Calculated properties

Formula & Space group & Case & experimental value & Theory & Remark & Electron affinity χ [eV] \\
\hline
pyrite-type GeN$_{2}$(001) slab & Pa$\bar{3}$ & 11.7 Å film & - & HISS & - & 2.9 \\
cotunnite HfO2 & Pnma & (010) surface, 6.6 Å film & HfO2 (phase not stated): electron affinity = 2.7 eV & r2SCAN+rVV10 & doubtful & 3.0 \\